DFT results

We ran HSE06 on r²SCAN geometries on an O atom (bonded to 4 In at 2.18 to 2.28 Å) (the higher in coupling of 2 such) in amorphous ternary oxide containing indium and zinc in a mole ratio of 5 to 1 (non-defective cell, melt-quench realization 6) (remark: such values missed their lab check; a learned potential made the glass) and found that its C_Q (e²qQ/h) of ¹⁷O is 1.90 MHz.
When an O atom (bonded to 3 Ga; 3.65 Å from the defect) at an O vacancy holding one H (charge -1; as H on metal; the missing O was bonded to 3 Ga; nearest metals Ga at 1.8 Å, Ga at 1.8 Å, Ga at 2.0 Å, Ga at 3.3 Å and Ga at 3.6 Å) in amorphous ternary oxide containing indium and gallium in a mole ratio of 1 to 5 is calculated with DFT-r2SCAN (remark: such values missed their lab check; a learned potential made the glass; metals trap two of the electrons, and in HSE06 such forms are almost never as stable as charge +1), the C_Q (e²qQ/h) of ¹⁷O is 6.75 MHz and the electric-field-gradient (EFG) asymmetry η is 0.15.
When an O atom (bonded to 1 In, 1 Ga and 1 Zn at 1.85 to 2.17 Å) in amorphous 4:1:1 indium-gallium-zinc oxide (non-defective cell, melt-quench realization 5) is calculated with HSE06 on r²SCAN geometries (remark: such values missed their lab check; a learned potential made the glass; the sign means little, as η is near 1), the C_Q (e²qQ/h) of ¹⁷O is 4.24 MHz.
When an O atom (bonded to 1 In, 1 Ga and 2 Zn; 3.04 Å from the defect) at an O vacancy (charge 0; the missing O was bonded to 3 In; nearest metals In at 1.8 Å, In at 2.0 Å, In at 2.5 Å, Zn at 3.4 Å and Ga at 3.5 Å) in amorphous 2:3:1 indium-gallium-zinc oxide is calculated with LAK on r²SCAN geometries (remark: such values missed their lab check; a learned potential made the glass; the sign means little, as η is near 1), the C_Q (e²qQ/h) of ¹⁷O is -1.87 MHz.
When an O atom (bonded to 2 In and 2 Zn; 3.06 Å from the defect) at an O vacancy with one H 2.7 Å away (charge -1; as H on metal; the missing O was bonded to 1 In, 1 Ga and 1 Zn; the metals nearest to the vacant site are In at 1.3 Å, Ga at 1.6 Å, Zn at 2.7 Å, In at 3.1 Å and Ga at 3.4 Å) in InGaZnO4 quenched into the amorphous state at 270 K ps⁻¹ is calculated with HSE06 on r²SCAN geometries (remark: such values missed their lab check; a learned potential made the glass; metals trap two of the electrons, and in HSE06 such forms are almost never as stable as charge +1; the sign means little, as η is near 1), the C_Q (e²qQ/h) of ¹⁷O is 2.06 MHz.
When an O atom (bonded to 4 In; 2.65 Å from the defect) at an O vacancy with one H 2.8 Å away (charge -1; as H on metal; the missing O was bonded to 4 In; the metals nearest to the vacant site are In at 1.8 Å, In at 2.1 Å, In at 2.1 Å, In at 2.6 Å and In at 3.7 Å) in glassy In2O3 is calculated with DFT-r2SCAN (remark: such values missed their lab check; a learned potential made the glass; it may ionize in a larger cell; metals trap two of the electrons, and in HSE06 such forms are almost never as stable as charge +1; the sign means little, as η is near 1), the C_Q (e²qQ/h) of ¹⁷O is -2.58 MHz and the electric-field-gradient (EFG) asymmetry η is 0.94.
When an O atom (bonded to 1 In and 3 Zn; 3.19 Å from the defect) at an O vacancy (charge +2; the missing O was bonded to 4 In; nearest metals In at 2.3 Å, In at 2.4 Å, In at 2.5 Å, In at 2.8 Å and Zn at 3.4 Å) in amorphous ternary oxide containing indium and zinc in a mole ratio of 2 to 1 is calculated with LAK on r²SCAN geometries (remark: such values missed their lab check; a learned potential made the glass), the C_Q (e²qQ/h) of ¹⁷O is -2.68 MHz.
We ran LAK on r²SCAN geometries on an O atom (bonded to 2 Ga; 2.99 Å from the defect) at an O vacancy (charge +2; the missing O was bonded to 2 Ga and 1 Zn; nearest metals Ga at 2.1 Å, Ga at 2.4 Å, Ga at 2.8 Å, Ga at 3.0 Å and Zn at 3.2 Å) in amorphous 1:4:1 indium-gallium-zinc oxide (remark: such values missed their lab check; a learned potential made the glass; the sign means little, as η is near 1) and found that its C_Q (e²qQ/h) of ¹⁷O is 4.47 MHz.